InPO4 (No. 216) was studied in LDA, where its Poisson's ratio (Hill average) equals 0.445, its longitudinal speed of sound in a polycrystal equals 6.665 km/s, its transverse speed of sound in a polycrystal equals 2.100 km/s and its elastic Debye temperature equals 254.4 K.

Mg4CuGa (No. 97) (+3% biaxial strain parallel to (100)) was studied in optB86b-vdW, where its density of states within about 0.2 eV of the Fermi level equals 0.359 states/eV per atom, its energy relative to the unstrained cell equals 5.200 meV/atom and its mean in-plane stress, positive in tension equals 1.570 GPa.

NbNi3 (Pm-3n) was studied in HSE06 (remark: doubtful: the cell is unstable against strain in DFT), where its shear modulus (Hill average) equals 33.83 GPa, its Young's modulus (Hill average) equals 96.61 GPa, its elastic constant C11 equals 413.8 GPa, its elastic constant C12 equals 127.8 GPa, its elastic constant C44 equals 4.68 GPa and its Poisson's ratio (Hill average) equals 0.428.

AlBAs2 (P-4m2) (+1.5% biaxial strain in the (001) plane) was studied in optB88-vdW, where its volume equals 19 Å³/atom.

Within HSE06, Ga5P4Sb (No. 8) is found to have a calculated band gap of 1.5 eV.

SiGeCl4 (Pmn21) was studied in HSE06+D3, where its lattice constant a equals 4.084 Å, its lattice constant b equals 6.793 Å, its lattice constant c equals 13.14 Å, its density equals 2.209 g/cm³, its mean distance to the nearest neighbour equals 2.089 Å and its shortest distance from Ge to its first shell of neighbours equals 2.145 Å.

ZrZnGa (F-43m) was studied in PBEsol, where its density of states within about 0.2 eV of the Fermi level equals 0.530 states/eV per atom, its mean Fermi velocity equals 4.868 10⁵ m/s, its shear modulus (Hill average) equals 47.11 GPa, its Young's modulus (Hill average) equals 123.1 GPa, its elastic constant C11 equals 163.7 GPa and its elastic constant C12 equals 77.11 GPa.

Within PBEsol, MgHgS2 (No. 26) is found to have a mean electron mass of 0.16 m_e.

Within PBEsol, NaLiIn2Te4 (No. 82) is found to have an elastic constant C13 of 21.79 GPa, an elastic constant C33 of 28.12 GPa, an elastic constant C44 of 10.48 GPa, a Poisson's ratio (Hill average) of 0.370, a longitudinal speed of sound in a polycrystal of 2.707 km/s and a transverse speed of sound in a polycrystal of 1.230 km/s.

Within PET-OMat-S (machine-learned potential), In5Ga3Sb8 (No. 119) is found to have a longitudinal speed of sound in a polycrystal of 3.468 km/s, a transverse speed of sound in a polycrystal of 1.917 km/s and an elastic Debye temperature of 196.2 K.

SrAgO2 (No. 12) was studied in HSE06, where its calculated band gap equals 1.5 eV.

SrMgAgSn2 (No. 119) (-1.5% axial strain in the [001] direction) was studied in SevenNet-l3i5 (machine-learned potential), where its energy relative to the unstrained cell equals 0.652 meV/atom and its uniaxial stress, positive in tension equals -0.527 GPa.

Within r2SCAN+rVV10, IrPt2Al3 (No. 65) is found to have a volume of 14 Å³/atom.

Within PBEsol, ZrTiPt2Si2 (No. 115) (-4.5% biaxial (001) strain at constant perpendicular cell length) is found to have a lowest optical phonon at the zone centre (negative if imaginary) of 114.2 cm⁻¹.

Within PET-MAD-S 1.6 (machine-learned potential), SnGe3Si6 (No. 44) is found to have a shear modulus (Hill average) of 45.15 GPa, a Young's modulus (Hill average) of 113.1 GPa, a Poisson's ratio (Hill average) of 0.252, a Vickers hardness (empirical estimate) of 6.817 GPa, a longitudinal speed of sound in a polycrystal of 6.001 km/s and a transverse speed of sound in a polycrystal of 3.455 km/s.

Within r²SCAN, 4H-SiC (-1.2% biaxial strain parallel to (0001)) is found to have an energy relative to the unstrained cell of 6.072 meV/atom and a mean in-plane stress, positive in tension of -7.931 GPa.

Within HSE06, GdSbO4 (No. 13) is found to have a calculated band gap of 4.3 eV.

wurtzite BP (No. 186) was studied in WC, where its lowest optical phonon at the zone centre (negative if imaginary) equals 207.2 cm⁻¹.

Within MS-B86bl, AuPSeS (P1) (remark: doubtful: it includes the strain energy of another functional's geometry) is found to have an energy of mixing from AuPS2 and AuPSe2 in the Pm structure of -0.626 meV/atom.

CdZn3Se2Te2 (No. 8) (+1.2% biaxial strain parallel to (001)) was studied in Stillinger-Weber (force field) (remark: without LO-TO splitting), where its top optical phonon equals 301 cm-1.

Within BEEF-vdW, CsAuS2 (No. 127) (remark: doubtful) is found to have a hole mass (harmonic mean over directions) of 1.379 m_e.

Pt3Cd (Pm-3m) (+1.6% biaxial strain in the (001) plane, other dimensions held) was studied in LDA, where its lowest optical phonon at the zone centre (negative if imaginary) equals 103.3 cm⁻¹.

Within DD-r2SCANH, CaHgO2 (No. 166) (+1.5% axial strain in the [11-20] direction) is found to have a calculated smallest direct gap of 5.277 eV.

K2Al2P2S (No. 12) was studied in PBEsol, where its lowest optical phonon at the zone centre (negative if imaginary) equals 61.08 cm⁻¹, its mean electronic relative permittivity equals 5.723, its mean lattice thermal conductivity at 300 K equals 2.053 W/(m K), its mean lattice thermal conductivity at 300 K with a single isotope of each element equals 2.057 W/(m K) and its long-wavelength refractive index (mean over directions) equals 2.392.